{"formula": "Cs4KPu3Cl12", "sg": "Im-3m, no. 229", "xc": "r²SCAN+U", "V/N [Å³ per atom]": 36.4}